{"compound": "PtS3SeSn", "space_group": "Cm, monoclinic", "method": "HSE06+D3(BJ)", "calculated bandgap energy [eV]": 1.16}